Computed values

Formula  Space group  Theory  Bulk modulus [GPa]
MgHg3TeSe3  Cm  PET-OMat-S (machine-learned potential)  39
FeCo4Mn  #156  SevenNet-l3i5 (machine-learned potential)  151
CaCu2In  Fm-3m  PBEsol  72
Zr3S3Se2Te  #146  rVV10  34
MgIrCuGa  #216  MACE-MPA-0 (machine-learned potential)  129
ZnGa3Al4  Imm2  PBEsol  70
CaLaZn4  #44  PBEsol  55
MgHgSn2As3P  #1  PBEsol  55